Q: What does DFT (r2SCAN) give for WGeSi (P4/nmm, tetragonal)?
A: The resistivity at 300 K of a square wire 8 nm wide in r2SCAN is 34.1 μΩ cm.